{"compound": "(11-20) Pb3CdTe4 surface", "space_group": "R-3m, #166", "system": "film 11.2 angstroms in thickness", "method": "PBEsol", "conduction band minimum below the vacuum level [eV]": 4.09}
{"compound": "SrTiPt2Al", "space_group": "I-4m2, #119", "system": "Ge on the Al site (Ge_Al), 1-in-5 replacement", "method": "r²SCAN", "density of electronic states g(E) within roughly 0.4 eV on either side of the Fermi level [states/eV per atom]": 0.816}